{"formula": "Rb2CuAuO4", "sg": "Amm2, no. 38", "xc": "DD-r2SCANH", "computed energy gap [eV]": 3.91}
{"formula": "ordered Al0.5In0.5N", "sg": "Pmc21, no. 26", "xc": "HSE06", "computed energy gap [eV]": 2.52, "lab value": "Al0.5In0.5N (alloy, wurtzite, P63mc): optical gap 2.56 eV (film, sputtered on sapphire, degenerate n-type 10^20-10^21 cm-3, Burstein-Moss shifted)"}
{"formula": "VPtS2Se2", "sg": "P3m1, no. 156", "xc": "LDA", "computed energy gap [eV]": 0.00}
{"formula": "Zn2SnSe4", "sg": "I-4", "case": "at 6 GPa", "xc": "HSE06", "computed energy gap [eV]": 1.87}
{"formula": "Cu3Au-type VPt3", "case": "uniaxial [111] strain of +2%", "xc": "vdW-DF-cx", "computed energy gap [eV]": 0.00}
{"formula": "ScInN2", "sg": "R-3m", "case": "+2.4% biaxial strain in the (0001) plane, other dimensions held", "xc": "DD-RSH-CAM", "computed energy gap [eV]": 2.74}
{"formula": "AgGa4AlTe8", "sg": "P-42m, no. 111", "xc": "HSE06", "computed energy gap [eV]": 0.96}
{"formula": "Sr4SbTe2Cl", "sg": "I4/mmm", "case": "+2.4% biaxial strain in the (100) plane", "xc": "HSE06", "computed energy gap [eV]": 1.90}
{"formula": "Ti3Mo2WGe2Si", "sg": "Amm2", "xc": "HISS", "computed energy gap [eV]": 0.00}
{"formula": "FeRhPt4", "sg": "Amm2", "xc": "vdW-DF-C09", "computed energy gap [eV]": 0.00}
{"formula": "VNi", "sg": "P21/m, no. 11", "case": "uniaxial [010] strain of -1.6%", "xc": "r2SCAN+rVV10", "computed energy gap [eV]": 0.00}
{"formula": "Y3Si2", "sg": "P4/mbm, no. 127", "xc": "HSE06", "computed energy gap [eV]": 0.00}
{"formula": "ordered Ta0.25Nb0.75N", "sg": "Cmm2, no. 35", "xc": "HSE06", "computed energy gap [eV]": 0.00}
{"formula": "NS (nitrogen monosulfide)", "sg": "P21/c, no. 14", "xc": "M06-SX", "remark": "doubtful: a label or description may not fit the structure that was computed", "computed energy gap [eV]": 3.77}
{"formula": "MgCd4Se5", "sg": "R3m", "case": "+2.4% biaxial strain in the (0001) plane, other dimensions held", "xc": "HSE06", "computed energy gap [eV]": 1.61}
{"formula": "AlCdInO4", "sg": "R3m, no. 160", "xc": "r2SCAN", "computed energy gap [eV]": 1.51}